ferroelectric lithium metatantalate, zirconium-for-tantalum substitution (ZrTa), site fraction 1/8 / mBJ / net spin moment of the cell 1 μB / largest spin moment on one atom 0.170 μB
ZnFe2O4 (I41/amd), neutral Fe-on-Zn antisite, 28-atom cell / optB88-vdW (remark: doubtful: the moment doesn't fit the electron count, so bands are partly filled on this k-mesh) / net spin moment of the cell 5.065 μB / largest spin moment on one atom 3.770 μB
BiSbSnTe₄, indium-for-tin substitution (InSn) in a sheet, site fraction 1/4 / DFT (PBE) (remark: doubtful: the moment doesn't fit the electron count, so bands are partly filled on this k-mesh) / net spin moment of the cell 0.742 μB / largest spin moment on one atom 0.083 μB
CdHgSSe (P3m1), arsenic-for-selenium substitution (AsSe), site fraction 1/9 / HSEsol / net spin moment of the cell 1.006 μB / largest spin moment on one atom 0.155 μB
WMoSe2Te2 (P3m1), Sb substituting for Te (site 3 of 4), 1 in 12 / rev-vdW-DF2 (remark: doubtful) / net spin moment of the cell 0.022 μB / largest spin moment on one atom 0.003 μB
demicheleite-(I) (bismuth thioiodide), neutral vacancy on the bismuth sublattice (VBi), 24-site supercell / DFT (PBEsol) / net spin moment of the cell 0.999 μB / largest spin moment on one atom 0.158 μB
Bi₂CaMg₂ (P3̄m1), neutral native bismuth interstitial (Biᵢ), 30-site supercell / DFT (PBEsol) (remark: doubtful) / net spin moment of the cell 0.266 μB / largest spin moment on one atom 0.029 μB
cobaltosic oxide (Co₃O₄) (Fd3̄m), iron-for-cobalt substitution (FeCo) (4-fold site), site fraction 1/12 / DFT (PBE) (remark: doubtful: the moment doesn't fit the electron count, so bands are partly filled on this k-mesh) / net spin moment of the cell 1.132 μB / largest spin moment on one atom 3.310 μB